Computed values

1. rutile stannic oxide, Sb–vacancy complex (Sb_Sn–V_Sn), charge -2, spin 1/2, about C1 symmetry, nucleus: Sn with 6 O at 2.06 to 2.07 Å, 3.56 Å from the atom with the most spin: HSE06 hybrid DFT (remark: not fully relaxed; the isotropic part lacks core polarization) isotropic ¹¹⁹Sn hyperfine coupling constant A_iso 23.2 MHz, anisotropic part (A∥ − a)/2 of the ¹¹⁹Sn hyperfine interaction -0.86 MHz